First-principles data

Q: What does DFT-PBEsol give for vanadium replacing Ti (site 1 of 2) in BST 50/50 (space group R3m, No. 160) (1 out of 8) (remark: doubtful)?
A: The net spin magnetic moment per cell is 0.333 μ_B and the largest local spin magnetic moment μ_spin is 0.214 μ_B.

Task: estimate the DFT-PBEsol result for a neutral Al vacancy (site 1 of 3) in ScGa2Al3N6 (space group Cm) (36-atom cell).
Answer: net spin magnetic moment per cell 3 μ_B and largest local spin magnetic moment μ_spin 0.518 μ_B

Q: What does PBE+D3(BJ) give for Zn substituting for Ga in In3GaSe2S2 (space group P3m1) (under -3% of biaxial strain in the (0001) plane, 1 in 4) (remark: doubtful: the moment doesn't fit the electron count, so bands are partly filled on this k-mesh)?
A: The net spin magnetic moment per cell is 0.555 μ_B and the largest local spin magnetic moment μ_spin is 0.029 μ_B.

Q: What does r2SCAN+D3(BJ) give for Br replacing Se (Br_{Se}) (site 1 of 2) in Mo2SSe2Te (space group P3m1, No. 156) (1 out of 8) (remark: doubtful)?
A: The net spin magnetic moment per cell is 0.186 μ_B and the largest local spin magnetic moment μ_spin is 0.045 μ_B.

Task: estimate the DFT-PBEsol result for the neutral Ga vacancy (V_{Ga}) in Al3GaN4 (space group C222, No. 21) (biaxial ε_∥ = -2.4% in (110) ({100} in cubic indices), 32 atoms/cell).
Answer: net spin magnetic moment per cell 3 μ_B and largest local spin magnetic moment μ_spin 0.449 μ_B

Task: estimate the DFT (LDA) result for a neutral Ba-on-Zr antisite in Ba2ZrTiO6 (space group P4mm) (40-atom cell) (remark: doubtful: the moment doesn't fit the electron count, so bands are partly filled on this k-mesh).
Answer: net spin magnetic moment per cell 0.613 μ_B and largest local spin magnetic moment μ_spin 0.073 μ_B

Task: estimate the r2SCANh result for P replacing S (P_{S}) (site 2 of 2) in AgIn3Na2S6 (space group C2/m, No. 12) (1 out of 18) (remark: doubtful).
Answer: net spin magnetic moment per cell 0.500 μ_B and largest local spin magnetic moment μ_spin 0.116 μ_B

Q: What does DFT-PBE give for the neutral F vacancy (V_{F}) in CaF6MgRb2 (space group Fm-3m, No. 225) (30-atom supercell)?
A: The net spin magnetic moment per cell is 1.001 μ_B and the largest local spin magnetic moment μ_spin is 0.056 μ_B.

Task: estimate the DFT-PBE result for the neutral Re vacancy (V_{Re}) in Ag2Cl6Re (space group R-3, No. 148) (36-atom supercell) (remark: not the ground state).
Answer: net spin magnetic moment per cell 5 μ_B and largest local spin magnetic moment μ_spin 1.630 μ_B

Task: estimate the DFT-PBEsol result for a neutral Ti vacancy (site 3 of 3) in TiSiC2 (space group P3m1) (36-atom cell) (remark: doubtful: the moment doesn't fit the electron count, so bands are partly filled on this k-mesh).
Answer: net spin magnetic moment per cell 1.286 μ_B and largest local spin magnetic moment μ_spin 0.189 μ_B

Q: What does DFT-PBEsol give for a neutral Na vacancy in NaLiTaNbO6 (space group R3) (40-atom cell)?
A: The net spin magnetic moment per cell is 0.985 μ_B and the largest local spin magnetic moment μ_spin is 0.069 μ_B.

Task: estimate the DFT-PBE result for the neutral Ga vacancy (V_{Ga}) (site 2 of 2) in Al2GaN3 (space group Cm, No. 8) (36-atom supercell).
Answer: net spin magnetic moment per cell 3 μ_B and largest local spin magnetic moment μ_spin 0.425 μ_B

Q: What does rSCAN give for the neutral Ge vacancy (V_{Ge}) (next to 4 Si) in Ge2Si3 (space group Cm, No. 8) (30-atom supercell) (remark: doubtful: the moment doesn't fit the electron count, so bands are partly filled on this k-mesh)?
A: The net spin magnetic moment per cell is 0.667 μ_B and the largest local spin magnetic moment μ_spin is 0.130 μ_B.

Task: estimate the r2SCAN+rVV10 result for F replacing O (F_{O}) (next to 1 Fe and 2 Sb) in ferric antimonate (space group Cmmm, No. 65) (1 out of 16) (remark: doubtful).
Answer: net spin magnetic moment per cell 0.111 μ_B and largest local spin magnetic moment μ_spin 3.899 μ_B

Q: What does DFT-PBE give for Pb replacing Ga (Pb_{Ga}) (next to 1 In and 3 Se) in Ga3InS2Se2 (space group P3m1, No. 156) (1 out of 12) (remark: doubtful: the moment doesn't fit the electron count, so bands are partly filled on this k-mesh)?
A: The net spin magnetic moment per cell is 0.620 μ_B and the largest local spin magnetic moment μ_spin is 0.061 μ_B.

Task: estimate the DFT-PBE result for Ga replacing Zn (Ga_{Zn}) in Mg2O3Zn (space group P-3m1, No. 164) (1 out of 4) (remark: doubtful).
Answer: net spin magnetic moment per cell 0.098 μ_B and largest local spin magnetic moment μ_spin 0.026 μ_B

Q: What does DFT-HSE06 give for P substituting for Si (site 4 of 5) in SiC (space group P3m1) (5% P) (remark: doubtful)?
A: The net spin magnetic moment per cell is 0.500 μ_B and the largest local spin magnetic moment μ_spin is 0.009 μ_B.

Q: What does DFT-PBEsol give for Ba replacing Cs (Ba_{Cs}) in CsF6NaRbSc (space group F-43m, No. 216) (1 out of 4) (remark: doubtful: the k-mesh, or the interpolation on it, may be too coarse)?
A: The net spin magnetic moment per cell is 0.926 μ_B and the largest local spin magnetic moment μ_spin is 0.177 μ_B.

Q: What does DFT-r2SCAN give for Tl replacing Pb (Tl_{Pb}) in a sheet of plumbous iodide (1 out of 12)?
A: The net spin magnetic moment per cell is 1 μ_B and the largest local spin magnetic moment μ_spin is 0.233 μ_B.

Q: What does DFT-r2SCAN give for Ta substituting for Hf in ZrHfO4 (space group P-4m2) (1 in 4)?
A: The net spin magnetic moment per cell is 0.984 μ_B and the largest local spin magnetic moment μ_spin is 0.672 μ_B.

Q: What does WC give for a neutral Ge vacancy in Ge (space group P-3m1) (36-atom cell)?
A: The net spin magnetic moment per cell is 0.001 μ_B and the largest local spin magnetic moment μ_spin is 0.000 μ_B.

Q: What does DFT-r2SCAN give for the neutral H interstitial (H_{i}) in K2NbO6Ta (space group P4/mmm, No. 123) (40-atom supercell)?
A: The net spin magnetic moment per cell is 0.999 μ_B and the largest local spin magnetic moment μ_spin is 0.642 μ_B.

Q: What does DFT-PBEsol give for Sb replacing Si (Sb_{Si}) (site 2 of 2) in HfO8Si2Zr (space group I-4m2, No. 119) (dopant: Sb, 25%) (remark: doubtful)?
A: The net spin magnetic moment per cell is 0.500 μ_B and the largest local spin magnetic moment μ_spin is 0.119 μ_B.

Task: estimate the DFT-PBEsol result for Br replacing Se (Br_{Se}) (next to 1 Cd and 3 Mg) in CdMgSe2 (space group P63mc, No. 186) (dopant: Br, 25%) (remark: doubtful).
Answer: net spin magnetic moment per cell 0.144 μ_B and largest local spin magnetic moment μ_spin 0.012 μ_B

Task: estimate the DFT-PBEsol result for the neutral Se vacancy (V_{Se}) (site 1 of 4) in Hf3S4Se4Ti (space group P3m1, No. 156) (48-atom supercell) (remark: doubtful: the moment doesn't fit the electron count, so bands are partly filled on this k-mesh).
Answer: net spin magnetic moment per cell 1.233 μ_B and largest local spin magnetic moment μ_spin 0.181 μ_B

Task: estimate the r2SCAN+D3(BJ) result for N replacing O (N_{O}) (next to 1 Cd and 3 Sn) in CdO3Sn2 (space group C2/m, No. 12) (1 out of 18).
Answer: net spin magnetic moment per cell 1 μ_B and largest local spin magnetic moment μ_spin 0.119 μ_B

Task: estimate the rev-vdW-DF2+U result for Hg substituting for Cu in Cu2AlGaO4 (space group P-3m1) (1 in 8).
Answer: net spin magnetic moment per cell 0.936 μ_B and largest local spin magnetic moment μ_spin 0.234 μ_B

Q: What does DFT-PBEsol give for a neutral Mg vacancy in ilmenite-type MgGeO3 (space group R-3) (40-atom cell)?
A: The net spin magnetic moment per cell is 2 μ_B and the largest local spin magnetic moment μ_spin is 0.243 μ_B.

Task: estimate the DFT-r2SCAN result for Ta replacing Hf (Ta_{Hf}) (site 2 of 2) in GeHf2O8Si (space group C2, No. 5) (1 out of 4).
Answer: net spin magnetic moment per cell 1 μ_B and largest local spin magnetic moment μ_spin 0.749 μ_B

Q: What does DFT-PBEsol give for Ba substituting for Y (site 2 of 2) in Y2ScInN4 (space group Cm) (25% Ba)?
A: The net spin magnetic moment per cell is 1 μ_B and the largest local spin magnetic moment μ_spin is 0.271 μ_B.

Task: estimate the PBE+D3(BJ) result for Cu replacing Mg (Cu_{Mg}) (next to 6 Br) in Br3IMg2 (space group P3m1, No. 156) (1 out of 8) (remark: doubtful: the moment doesn't fit the electron count, so bands are partly filled on this k-mesh).
Answer: net spin magnetic moment per cell 0.776 μ_B and largest local spin magnetic moment μ_spin 0.398 μ_B

Q: What does DFT-PBE give for the neutral Au vacancy (V_{Au}) in AuCuFe2Ni2 (space group Pm, No. 6) (36-atom supercell) (remark: doubtful)?
A: The net spin magnetic moment per cell is 40.13 μ_B.